Simulation summary

r2SCAN+rVV10 gives ordered CaTe0.75S0.25 in P2/c, no. 13 an elastic constant (C44) of 36.7 GPa, an elastic constant (C55) of 37.3 GPa, an elastic constant (C66) of 30.4 GPa, an elastic constant (C15) of -9.7 GPa, an elastic constant (C25) of 9.2 GPa and an elastic constant (C35) of 0.1 GPa.

DFT (r2SCAN) gives La(SH)S in P21/m (remark: elastically unstable) an elastic constant (C44) of -1.2 GPa, an elastic constant (C55) of 19.1 GPa, an elastic constant (C66) of 27.4 GPa, an elastic constant (C15) of 0.5 GPa, an elastic constant (C25) of 1.3 GPa and an elastic constant (C35) of -2.8 GPa.

DFT (r2SCAN) predicts that Mg3RhPd2Ga3 in P-62m, no. 189 has an elastic constant (C11) of 172 GPa, an elastic constant (C12) of 94.1 GPa, an elastic constant (C13) of 84.4 GPa, an elastic constant (C33) of 99.7 GPa and an elastic constant (C44) of 51.4 GPa.

DFT (r2SCAN) gives Ca2MgCu6 in P-3m1, no. 164 an elastic constant (C11) of 69.8 GPa, an elastic constant (C12) of 59.4 GPa, an elastic constant (C13) of 60.9 GPa, an elastic constant (C33) of 92.8 GPa, an elastic constant (C44) of 31.5 GPa and an elastic constant (C14) of 9.8 GPa.